Within r²SCAN with semicore states, a Ga atom (bonded to 4 O at 1.85 to 1.88 Å) in amorphous InGaO_x (In/Ga = 1/5) (no defects, quench #3) (remark: such values missed their lab check; a learned potential made the glass) is found to have a ⁷¹Ga QCC (C_Q) of -10.9 MHz.
A Ga atom (bonded to 4 O; 3.31 Å from the defect) at an O vacancy (charge 0; the missing O was bonded to 2 Ga and 1 Zn; nearest metals Ga at 1.5 Å, Ga at 1.6 Å, Zn at 3.3 Å, Ga at 3.3 Å and Ga at 3.5 Å) in amorphous GaZnO_x (Ga/Zn = 2/1) was studied in HSE06 on r²SCAN geometries (remark: such values missed their lab check; a learned potential made the glass), where its ⁷¹Ga QCC (C_Q) equals -13.6 MHz.
Within r²SCAN with semicore states, a Ga atom (bonded to 5 O at 1.83 to 1.99 Å) in amorphous InGaO_x (In/Ga = 1/2) (no defects, quench #6) (remark: such values missed their lab check; a learned potential made the glass; the sign means little, as η is near 1) is found to have a ⁷¹Ga QCC (C_Q) of 15.6 MHz.
Within HSE06 on r²SCAN geometries, a Ga atom (neighbours O at 1.92, 1.93, 2.01 and 2.09 Å; H at 1.55 Å; nearest metal Ga at 2.87 Å; 1.55 Å from the defect) at interstitial H (charge -1; as H on metal; nearest metals Ga at 1.6 Å, Ga at 2.3 Å, Ga at 2.6 Å, Ga at 3.0 Å and Ga at 3.2 Å) in amorphous GaZnO_x (Ga/Zn = 5/1) (remark: such values missed their lab check; a learned potential made the glass; usually not the lowest form at this charge) is found to have a ⁷¹Ga QCC (C_Q) of -30.4 MHz and an asymmetry η$_Q$ of the quadrupole coupling tensor of 0.54.
Within LAK on r²SCAN geometries, a Ga atom (bonded to 5 O; to 4 O without the defect; 3.15 Å from the defect) at an O vacancy (charge 0; the missing O was bonded to 3 Ga; nearest metals Ga at 2.1 Å, Ga at 2.1 Å, Ga at 2.3 Å, Ga at 3.0 Å and Ga at 3.2 Å) in amorphous Ga2O3 (remark: such values missed their lab check; a learned potential made the glass) is found to have a ⁷¹Ga QCC (C_Q) of 14.7 MHz.
A Ga atom (bonded to 5 O at 1.87 to 1.98 Å) in amorphous indium gallium zinc oxide with an atomic ratio of In:Ga:Zn = 1:4:1 (no defects, quench #4) was studied in r²SCAN with semicore states (remark: such values missed their lab check; a learned potential made the glass), where its ⁷¹Ga QCC (C_Q) equals 10.3 MHz.
Within LAK on r²SCAN geometries, a Ga atom (bonded to 4 O; 3.80 Å from the defect) at interstitial H (charge -1; as a hydroxyl; nearest metals Zn at 2.2 Å, Zn at 2.5 Å, Ga at 2.7 Å, Ga at 2.8 Å and Ga at 3.0 Å) in amorphous Ga-Zn oxide (Ga:Zn = 1:1) (remark: such values missed their lab check; a learned potential made the glass; metals trap two of the electrons) is found to have a ⁷¹Ga QCC (C_Q) of 22.2 MHz.